Simulation summary

NbC (I4/mmm), B substituting for C, under +1.6% of biaxial strain in the (001) plane, 1 in 16 by vdW-DF-C09 (remark: doubtful: it includes the strain energy of another functional's geometry) => energy of substitution 0.09 eV